Calculated properties

According to r2SCAN, Ta substituting for Al at the Σ5 (310)[001] symmetric tilt grain boundary in RhAl with the CsCl structure (replacing Al at the most compressed boundary site, coverage of one solute atom per 0.84 nm²) (remark: not checked against measurements) has a segregation energy from a substitutional site in bulk RhAl (negative if bound) of -0.77 eV.